{"formula": "dissociation of adsorbed HCOOH into adsorbed CHOH and O on O-precovered Ru(10-15) (8.9 O atoms per nm²)", "case": "surface cell area 1.35 nm²", "xc": "harmonic transition-state theory on rev-vdW-DF2", "remark": "this method missed its lab check on clean surfaces' barriers; the layer rearranges into a higher form than its reference, and a lower one may exist; the barrier may be too high, as the path starts above the reactants' lowest state; the search may have missed a lower arrangement of the layer", "base-10 logarithm of the per-site reverse rate constant in s⁻¹ at 300 °C and unit coverages": 6.3}
{"formula": "the reaction SiH2Cl2* → SiHCl2* + H* on Si-terminated CoSi2(111) precovered with 1.8 PF3 per nm²", "case": "1.12 nm² cell", "xc": "harmonic transition-state theory on RPBE//rev-vdW-DF2", "base-10 logarithm of the per-site reverse rate constant in s⁻¹ at 300 °C and unit coverages": 2.4, "log10 of the reactive sticking coefficient at 300 °C, neglecting site blocking by the layer": -10.8}
{"formula": "the reaction Ru(C6H6)* → Ru(cyclo[CCHCHCHCHCH])* + H* on Al/Ru-terminated RuAl(110)", "xc": "harmonic transition-state theory on r²SCAN+rVV10//rev-vdW-DF2", "remark": "the same calculation in rev-vdW-DF2 missed its lab check on barriers; an adsorbate's ring lies on the surface, and has nearly left its metal; the slab's lower magnetic state isn't used", "base-10 logarithm of the per-site reverse rate constant in s⁻¹ at 300 °C and unit coverages": 2.1}
{"formula": "reaction Pt(MeCp)* → Pt(cyclo[C(CH2)CHCHCHCH])* + H* on Pt(111)", "xc": "harmonic transition-state theory on RPBE//rev-vdW-DF2", "remark": "an adsorbate's ring lies on the surface, and has nearly left its metal; the barrier may be too low, as DFT didn't follow the whole path", "base-10 logarithm of the per-site reverse rate constant in s⁻¹ at 300 °C and unit coverages": 12.5}